Simulation summary

| Compound | Space group | Theory | Result |
|---|---|---|---|
| ZrTe2 | R-3m, rhombohedral | r²SCAN+rVV10 | Bader volume averaged over Zr sites 15.0 Å^3; Bader volume averaged over Te sites 40.6 Å^3 |
| C7H5Cl5OTi | P-1 | r²SCAN+rVV10 | Bader volume averaged over Ti sites 8.1 Å^3; Bader volume averaged over H sites 6.7 Å^3; Bader volume averaged over C sites 10.7 Å^3; Bader volume averaged over O sites 13.8 Å^3; Bader volume averaged over Cl sites 29.9 Å^3 |
| LaPdCuGa2 | I-4m2, tetragonal | r2SCAN meta-GGA | Bader volume averaged over La sites 22.2 Å^3; Bader volume averaged over Pd sites 21.2 Å^3; Bader volume averaged over Cu sites 16.6 Å^3; Bader volume averaged over Ga sites 17.9 Å^3 |
| rock-salt ThGe | - | r2SCAN meta-GGA | Bader volume averaged over Th sites 24.9 Å^3; Bader volume averaged over Ge sites 31.7 Å^3 |
| TaCrSi | Pnma, orthorhombic | r2SCAN meta-GGA | Bader volume averaged over Ta sites 15.0 Å^3; Bader volume averaged over Cr sites 11.3 Å^3; Bader volume averaged over Si sites 16.9 Å^3 |
| NaV5Te8 | Cm, monoclinic | r²SCAN+rVV10 | Bader volume averaged over Na sites 11.8 Å^3; Bader volume averaged over V sites 12.1 Å^3; Bader volume averaged over Te sites 36.1 Å^3 |
| C5H6ClN3O | P21/c | r²SCAN+rVV10 | Bader volume averaged over C sites 7.5 Å^3; Bader volume averaged over H sites 5.0 Å^3; Bader volume averaged over O sites 13.7 Å^3; Bader volume averaged over N sites 16.4 Å^3; Bader volume averaged over Cl sites 28.5 Å^3 |
| Sr2Pt3AuIn4 | P-4m2, tetragonal | r2SCAN meta-GGA | Bader volume averaged over Sr sites 19.9 Å^3; Bader volume averaged over Pt sites 29.8 Å^3; Bader volume averaged over Au sites 26.7 Å^3; Bader volume averaged over In sites 20.8 Å^3 |
| MgNiIn2 | Cmcm, orthorhombic | r2SCAN meta-GGA | Bader volume averaged over Mg sites 7.3 Å^3; Bader volume averaged over Ni sites 20.3 Å^3; Bader volume averaged over In sites 24.5 Å^3 |
| TiMnRuRh | F-43m, cubic | r2SCAN meta-GGA | Bader volume averaged over Ti sites 9.1 Å^3; Bader volume averaged over Mn sites 10.7 Å^3; Bader volume averaged over Ru sites 18.5 Å^3; Bader volume averaged over Rh sites 18.4 Å^3 |
| CsZnI3 | Cmc2_1, orthorhombic | r²SCAN+rVV10 | Bader volume averaged over Cs sites 42.2 Å^3; Bader volume averaged over Zn sites 15.2 Å^3; Bader volume averaged over I sites 50.3 Å^3 |
| Ca3LaGa4 | P4/mmm, tetragonal | r2SCAN meta-GGA | Bader volume averaged over Ca sites 14.8 Å^3; Bader volume averaged over La sites 25.1 Å^3; Bader volume averaged over Ga sites 32.7 Å^3 |
| Rb2CuZn3F12 | P21/m | r2SCAN meta-GGA | Bader volume averaged over Rb sites 28.8 Å^3; Bader volume averaged over Cu sites 6.9 Å^3; Bader volume averaged over Zn sites 7.9 Å^3; Bader volume averaged over F sites 14.3 Å^3 |
| Sr3B2N4 | P2_12_12_1, orthorhombic | r2SCAN meta-GGA | Bader volume averaged over Sr sites 17.9 Å^3; Bader volume averaged over B sites 3.4 Å^3; Bader volume averaged over N sites 21.5 Å^3 |
| BaGdSi4N7 | P6_3mc, hexagonal | r2SCAN meta-GGA | Bader volume averaged over Ba sites 22.2 Å^3; Bader volume averaged over Gd sites 14.0 Å^3; Bader volume averaged over Si sites 3.5 Å^3; Bader volume averaged over N sites 15.6 Å^3 |
| FeCo3Zn2 | Cmmm, orthorhombic | r2SCAN meta-GGA | Bader volume averaged over Fe sites 10.8 Å^3; Bader volume averaged over Co sites 12.0 Å^3; Bader volume averaged over Zn sites 11.6 Å^3 |
| Rb2OsO3 | P6_3/m, hexagonal | r²SCAN+rVV10 | Bader volume averaged over Rb sites 27.8 Å^3; Bader volume averaged over Os sites 27.1 Å^3; Bader volume averaged over O sites 19.4 Å^3 |
| SrPt2InSi | P4/nmm, tetragonal | r2SCAN meta-GGA | Bader volume averaged over Sr sites 17.5 Å^3; Bader volume averaged over Pt sites 26.1 Å^3; Bader volume averaged over In sites 20.4 Å^3; Bader volume averaged over Si sites 12.2 Å^3 |
| Ag3Cd2PuO6 | C2/m, monoclinic | r²SCAN+U | Bader volume averaged over Ag sites 22.6 Å^3; Bader volume averaged over Cd sites 14.4 Å^3; Bader volume averaged over Pu sites 14.8 Å^3; Bader volume averaged over O sites 13.3 Å^3 |
| RbMgAsS3 | P21/m | r²SCAN+rVV10 | Bader volume averaged over Rb sites 27.7 Å^3; Bader volume averaged over As sites 17.3 Å^3; Bader volume averaged over Mg sites 6.1 Å^3; Bader volume averaged over S sites 33.3 Å^3 |
| Na2AgBi | Cmcm, orthorhombic | r²SCAN+rVV10 | Bader volume averaged over Na sites 11.0 Å^3; Bader volume averaged over Ag sites 32.1 Å^3; Bader volume averaged over Bi sites 53.1 Å^3 |
| Ru2NbSi | P4/mmm, tetragonal | r2SCAN meta-GGA | Bader volume averaged over Ru sites 16.3 Å^3; Bader volume averaged over Nb sites 13.3 Å^3; Bader volume averaged over Si sites 10.0 Å^3 |
| CaY2Pt9 | R-3m, rhombohedral | r2SCAN meta-GGA | Bader volume averaged over Ca sites 13.3 Å^3; Bader volume averaged over Y sites 14.5 Å^3; Bader volume averaged over Pt sites 19.8 Å^3 |
| Y5Co2O12 | P1, triclinic | r²SCAN+U | Bader volume averaged over Y sites 12.3 Å^3; Bader volume averaged over Co sites 6.6 Å^3; Bader volume averaged over O sites 13.5 Å^3 |